First-principles data

According to r2SCAN+rVV10, Li2MgC (space group Fm-3m) has a density of 2.11 g/cm³, an energy above competing phases of 625 meV/atom, a cohesive energy of 2.65 eV/atom and a states at Fermi level of 0.01 per eV per atom.
At the r²SCAN level, GdIr3Si2 (space group P6/mmm) shows a density of 13.48 g/cm³, an energy above competing phases of 35 meV/atom, a cohesive energy of 6.78 eV/atom and a states at Fermi level of 0.27 per eV per atom.
At the r²SCAN level, YAgSi (space group P-62m) shows a density of 6.22 g/cm³, an energy above competing phases of -41 meV/atom, a cohesive energy of 4.53 eV/atom and a states at Fermi level of 0.13 per eV per atom.
At the r2SCAN+rVV10 level, HfCCl (space group C2/m) shows a density of 7.31 g/cm³, a cohesive energy of 6.49 eV/atom and a states at Fermi level of 0.244 per eV per atom.
According to r²SCAN, Fr5Cu4O9 (space group Immm) has a density of 5.88 g/cm³ and an energy above competing phases of 45 meV/atom.
According to r2SCAN+U, Na2NiIO6 (space group P21/c) has a density of 4.95 g/cm³.
At the r2SCAN+rVV10 level, K3I5 (space group P4/mmm) shows a density of 3.26 g/cm³ and a cohesive energy of 2.48 eV/atom.
At the r²SCAN level, Ir2MnSn (space group Fm-3m) shows a density of 14.92 g/cm³, an energy above competing phases of 56 meV/atom and a cohesive energy of 5.49 eV/atom.
According to GGA-PBE, SrIrAl4Si2 (space group P4/mmm) has a density of 4.91 g/cm³, an energy above competing phases of -52 meV/atom, a cohesive energy of 4.52 eV/atom and a states at Fermi level of 0.22 per eV per atom.
At the GGA-PBE level, CaPbF6 (space group R-3) shows a density of 3.81 g/cm³, an energy above competing phases of -73 meV/atom and a cohesive energy of 4.16 eV/atom.
According to GGA-PBE, U5N4Te3 (space group P4/mmm) has a density of 11.03 g/cm³, an energy above competing phases of 26 meV/atom, a cohesive energy of 6.14 eV/atom and a states at Fermi level of 1.54 per eV per atom.
At the r²SCAN level, SrTa2O6 (space group P63/mcm) shows a density of 6.94 g/cm³, an energy above competing phases of 40 meV/atom and a cohesive energy of 7.12 eV/atom.
At the r2SCAN+U level, MnV2O5 (space group C2/c) shows a density of 4.64 g/cm³ and an energy above competing phases of 17 meV/atom.
According to r2SCAN+rVV10, CsRaI3 (space group Cmcm) has a density of 4.64 g/cm³, an energy above competing phases of 58 meV/atom and a cohesive energy of 3.26 eV/atom.
At the r2SCAN+rVV10 level, PbHg2I6 (space group C2/m) shows a density of 6.39 g/cm³, an energy above competing phases of 33 meV/atom and a cohesive energy of 1.91 eV/atom.
At the r2SCAN+U level, SrMnTc2O6 (space group Pmc21) shows a density of 6.21 g/cm³ and an energy above competing phases of 48 meV/atom.
According to r²SCAN, MnNi3CuZn (space group C2) has a density of 8.62 g/cm³, an energy above competing phases of 102 meV/atom, a cohesive energy of 3.86 eV/atom and a states at Fermi level of 0.60 per eV per atom.
At the GGA-PBE level, Sm3Mg3Ag2In (space group P-62m) shows a density of 6.22 g/cm³ and a states at Fermi level of 0.73 per eV per atom.
At the r2SCAN+U level, CrTiO3 (space group Cmmm) shows a density of 4.49 g/cm³.
At the r2SCAN+rVV10 level, LiBa2O2Br (space group I4/mmm) shows a density of 4.90 g/cm³ and a cohesive energy of 4.72 eV/atom.
At the r²SCAN level, Ba3Lu2W2O12 (space group P-4m2) shows a density of 7.79 g/cm³, an energy above competing phases of 36 meV/atom and a cohesive energy of 6.56 eV/atom.
At the r²SCAN level, Ca2CuFeN2 (space group P42/mcm) shows a density of 4.09 g/cm³ and a cohesive energy of 4.38 eV/atom.
When Ta2Al (P42/mnm) is measured, the density is 12.774 g/cm³ (X-ray). According to GGA-PBE, Ta2Al (space group Cmmm) has a density of 12.50 g/cm³, an energy above competing phases of 25 meV/atom, a cohesive energy of 6.79 eV/atom and a states at Fermi level of 0.64 per eV per atom.
When NbBO4 (I41/amd) is measured, the density is 5.27 g/cm³ (zircon type, X-ray density). At the r2SCAN+U level, zircon-type NbBO4 shows a density of 5.23 g/cm³.